crystal, symmetry, case, method, wavenumber of the lowest-lying optical phonon at the Brillouin zone centre (negative if imaginary) [cm⁻¹]
BiIn, P4/nmm, biaxially strained by +1.5% in the (100) plane, MACE-MPA-0 (machine-learned potential), 32.83